Computed values

Within HISS, an O vacancy with added H and F near the interface of HfO2/SiO2 on Si(001) (0.1 Å into the amorphous SiO2 from interface 1, the upper (001) face of Si against SiO2) (remark: one site in one model; not checked against measurements) is found to have a passivation reaction energy (negative if exothermic) exchanging atoms with H2 molecules and F2 molecules (Fermi level at mid-gap of Si) of -4.36 eV and a passivation reaction energy (negative if exothermic) from HF (Fermi level at mid-gap of Si) of -1.32 eV.